crystal & space group & functional & remark & formation energy [eV/atom] & experiment \\
\hline
CaSnCl₄ & #129 & PET-OMAD-S (machine-learned potential) & doubtful: it includes the strain energy of another functional's geometry & -1.56 & - \\
NiSb & Fm-3m & DFT (PBE) & - & 0.00 & NiSb (NiAs type, P63/mmc): formation enthalpy = -66.2 kJ/mol (298 K) \\